Calculated properties

Q: What does HISS give for a (101) film of PdAuAl4 (about 14 Å thick ({111} on the underlying cubic axes), with In for the outermost Al)?
A: The density of states within about 0.2 eV of the Fermi energy is 0.308 states/eV per atom.

Q: What does LDA (VWN) give for ZrTiAs [I4/mmm]?
A: The density of states within about 0.4 eV of the Fermi energy is 0.631 states/eV per atom.

Q: What does r2SCAN+rVV10 give for O-site Al (site 3 of 9) in Ba2Ru7O18 [P-1] (1 in 18)?
A: The density of states within about 0.4 eV of the Fermi energy is 0.518 states/eV per atom.

Task: estimate the DFT (r2SCAN) result for a neutral missing O atom (site 3 of 3) in NaSrTa2O6 [Cmmm] (30-atom cell) (remark: doubtful: a label or description may not fit the structure that was computed).
Answer: density of states within about 0.4 eV of the Fermi energy 0.213 states/eV per atom

Task: estimate the DFT (LDA) result for the (100) surface of In2Sn5 [Immm] (8.5 Å film) (remark: doubtful).
Answer: density of states within about 0.2 eV of the Fermi energy 0.383 states/eV per atom

Task: estimate the r2SCAN+rVV10 result for a neutral missing Ti atom (site 2 of 3) in SrPb2Ti3O9 [Pm] (30-atom cell, from the pure elements).
Answer: E_form 12.53 eV

Task: estimate the DFT-PBEsol result for the (110) surface plane of MgZn2Te3 [C2221] (17.7 Å film).
Answer: electron affinity 3.82 eV

Q: What does DFT-PBEsol give for the (0001) surface of CdO [P63/mmc] (11.8 Å film)?
A: The surface energy γ is 0.56 J m-2.
When CdO (Fm-3m) is measured, the mean surface energy is 0.5 J/m² (rough surface enthalpy from heat of dissolution of powder, heat of solution calorimetry).

Q: What does SCAN+rVV10 give for Ag5CuAu [P2/m] (remark: doubtful: it includes the strain energy of another functional's geometry)?
A: The enthalpy of formation is -0.01 eV per atom.

Task: estimate the GAM result for a thin film exposing the (100) face of Ca2Cu2Ga (about 8 Å thick, with Cd for the outermost Ca).
Answer: density of states within about 0.2 eV of the Fermi energy 0.579 states/eV per atom

Q: What does r2SCAN-L give for the (100) surface plane of BaIrPtGa2 [P4/nmm] (10.9 Å film)?
A: The density of states within about 0.2 eV of the Fermi energy is 0.473 states/eV per atom.

Task: estimate the DFT (r2SCAN) result for As substituting for P in TiNi4P2 [P42/mnm] (1 in 8).
Answer: substitution energy 1.06 eV